Computed values

crystal & symmetry & case & method & result \\
\hline
Zr$_4$RuN$_2$ & Cmcm & Sc substituting for Zr (Sc$_{\mathrm{Zr}}$) (next to 2 N and 2 Ru), 1 out of 16 & r²SCAN+SOC & density of electronic states g(E) within roughly 0.4 eV on either side of the Fermi level 0.454 states/eV per atom \\
powellite (calcium molybdate) & - & (001) face, film 11.3 angstroms in thickness & rev-vdW-DF2 & ionization potential 7.59 eV \\
CaY$_2$Zn$_2$ (101) & P4/mbm & film 11.8 angstroms in thickness & r2SCAN & density of electronic states g(E) within roughly 0.2 eV on either side of the Fermi level 1.083 states/eV per atom \\
Ti$_2$VSi$_2$Ge (010) & Cmmm & film 10.7 angstroms in thickness & HSE06 & density of electronic states g(E) within roughly 0.2 eV on either side of the Fermi level 0.339 states/eV per atom \\